Computed values

| compound | symmetry | system | measured | theory | remark | result |
|---|---|---|---|---|---|---|
| Ge1 La1 O8 Si1 Ta1 | I-4m2, tetragonal | - | - | DFT-r2SCAN | doubtful: it includes the strain energy of another functional's geometry | E_f -2.80 eV atom⁻¹ |
| As1 B3 Sb2 | Imm2, orthorhombic | (100) face, 7.2 Å thick | - | DFT-PBEsol | - | ionization energy 4.96 eV |
| 6H-CdI2 | P3m1 | sheet, 4 layers | - | r²SCAN+D4 | - | ionization energy 6.57 eV |
| Mg1 O6 Zn5 | P31m, trigonal | Al(Zn) center (site 2 of 2), substituted fraction x = 1/15 | - | DFT-PBE | - | cell parameter a 5.686 Å; c 5.291 Å; ⟨d⟩ from the doped site to its 4 NNs 1.815 Å; ΔV/V (per-atom volumes) -0.138 % |
| As4 Fe1 Ni1 | R-3m, rhombohedral | Si(As) center (4-fold site), substituted fraction x = 1/16 | - | DFT-PBE | doubtful: it includes the strain energy of another functional's geometry | substitutional energy -0.14 eV |
| K1 La1 O6 Ti2 | P4/mmm, tetragonal | Ba(La) center, substituted fraction x = 1/4 | - | DFT-PBEsol | doubtful | net magnetic moment of the simulation cell (spin only) 0.301 μ_B; maximum local spin moment 0.020 μ_B |
| As1 In1 | Pa-3, cubic | (001) face, 11.1 Å thick | bulk As1 In1 (F-43m): band gap 0.35 eV (bulk) | DFT-PBEsol | - | calculated minimum direct band gap 0.313 eV |
| SnGeBi4Se4Te4 | - | sheet | - | DFT-PBEsol | - | cell parameter a 4.204 Å; lattice parameter b 7.292 Å; height difference Δz between the highest and lowest atoms 10.83 Å |
| Ge1 Se1 | - | freestanding sheet | - | DFT-PBEsol | - | ionization energy 4.28 eV |
| GaSb | - | (110) film, about 9 Å thick, with As for the outermost Sb | - | DFT-r2SCAN | - | CBM depth below vacuum 3.96 eV |
| rutile WO2 | P42/mnm | - | - | DFT-HSE06 | - | calculated band gap Eg 0.00 eV |
| Mn2AlB2 MAB phase | - | (100) face, 7.2 Å thick | - | SevenNet-l3i5 (machine-learned potential) | - | surface energy 2.79 J/m² |
| Cd3 Mg1 O6 Zn2 | P31m, trigonal | (10-10) face, 15.2 Å thick | - | DFT (LDA) | - | CBM depth below vacuum 5.01 eV |
| Ba1 O6 Pb1 Sn2 | Amm2, orthorhombic | neutral v(Sn) center, relative to the pure elements, supercell of 30 atoms | - | DFT-PBEsol | - | E_form 7.13 eV |
| ordered SnS1.5Se0.5 | P3m1, trigonal | As(S) center (site 2 of 3), (0001)-oriented, in-plane biaxial strain of +1%, 1 of 12 sites doped | - | PBE+D3(BJ) | - | calculated maximum gap around the Fermi energy 0.246 eV; calculated occupied-unoccupied gap 0.000 eV |
| InAlGaAs3 | C2221 | (110) surface, 11.0 Å film | - | DFT-r2SCAN | - | ionization energy 4.68 eV |
| Ti3MoSi4 | Pm | - | - | DFT-PBEsol | - | cell parameter a 4.936 Å; lattice parameter b 3.643 Å; c 6.358 Å; angle β between the conventional lattice vectors a and c 90.57 degrees |
| Al2 As1 In2 Sb3 | Pm, monoclinic | - | - | DFT-r2SCAN | - | highest phonon frequency at q = 0 for the cell used in the calculation 312.0 1/cm |
| C1 Si1 | P3m1, trigonal | P(C) center (site 2 of 5), substituted fraction x = 1/20 | - | RPBE | doubtful: it includes the strain energy of another functional's geometry | substitutional energy 2.50 eV |
| Sb1 Sc1 Se2 Te1 | - | freestanding sheet | - | DFT-PBE | doubtful | CBM depth below vacuum 3.98 eV |
| Nb1 O8 Ta1 V2 | Immm, orthorhombic | - | - | DFT-PBEsol | doubtful: it includes the strain energy of another functional's geometry | E_f -2.66 eV atom⁻¹ |
| Al1 Cu1 | - | (100) slab, approx. thickness 11 Å, Sn instead of the outermost Al | - | DFT-r2SCAN | - | WF 4.19 eV |
| Pb3 Pt4 Sn1 Ti4 | P-43m, cubic | - | - | DFT-PBEsol | - | directionally averaged hole effective mass (harmonic mean) 0.652 m_e; Voigt–Reuss–Hill shear modulus 49.61 GPa; Hill Young's modulus EH 133.2 GPa; highest phonon frequency at q = 0 for the cell used in the calculation 243.4 1/cm; enthalpy of mixing ΔH_mix from the F-43m end members TiPtSn and TiPtPb -0.666 meV/atom; Poisson's ratio (Voigt–Reuss–Hill average) 0.342 |
| FeSeS | Pmn21 | - | - | DFT-PBEsol | - | atomic volume 14.4 Å^3/atom |